PBE run on TaTe4 (P4/mcc), -2.4% biaxial strain in the (001) plane (remark: doubtful) finished: E(ε) − E(0) = 11.01 meV atom⁻¹
PET-OMAD-S (machine-learned potential) run on HfTiN2 (Pmmn), +1.5% biaxial strain in the (001) plane finished: E(ε) − E(0) = 7.635 meV atom⁻¹, average in-plane stress (σ_xx + σ_yy)/2 (tensile > 0) = 7.501 GPa